Task: estimate the DFT (r2SCAN) result for MgCuPBr (#123).
Answer: V/N 18 Å³/atom